M06-SX gives C5FeO5 in C2/c (at 1.5 GPa) a calculated smallest direct gap of 5.214 eV. r²SCAN predicts that SrMgHg2In2 in P-3m1 has a volume of 26.2 Å³/atom. LDA predicts that tetrafluorogermane in I-43m has a median energy of the optical transitions of 12.59 eV. GGA-PBEsol predicts that HfFeAuSi2 in I-4m2 has a bulk modulus of 186 GPa. PET-OMat-S (machine-learned potential) gives ZrHfSi in I4/mmm an energy of formation of -0.64 eV/atom. GGA-PBEsol predicts that Hf2GaN in R-3m has an energy of formation of -1.23 eV/atom. GGA-PBEsol gives MgAu2SnSe4 in I-4 an energy of formation of -0.34 eV/atom. r²SCAN predicts that Li2UTe3 in C2/m has a calculated band gap of 0.00 eV. HSE gives IrIn2 in Fddd (+1.5% biaxial strain in the (001) plane) a volume of 20.3 Å³/atom. r2SCAN+D3(BJ) predicts that C2As2F12N2Te4 in P2_1/c (at 1 GPa) has a longest distance from C to its first shell of neighbours of 1.155 Å and a change in volume of -5.357 %. rMS-RPBEl predicts that Ca2Pd2Zn in Immm has a density of states within about 0.2 eV of the Fermi level of 0.398 states/eV per atom. r2SCAN+D3(BJ) predicts that La2SnI2 in R-3m has a mean electron mass of 0.40 m_e. M05-2X gives ordered Rb0.25K0.75GaH in Pm a calculated smallest direct gap of 1.619 eV. SOGGA gives MnPtTe in R3m (-0.5% uniaxial strain along [1-100]) a density of states within about 0.4 eV of the Fermi level of 0.308 states/eV per atom and a largest spin moment on one atom of 4.092 μB. r2SCAN+D3(BJ) predicts that Hf3Br2Cl4 in P3m1 (-0.75% biaxial strain in the (0001) plane) has a volume of 21.9 Å³/atom. HSE gives In4GaN2As3 in Cm a calculated band gap of 0.00 eV.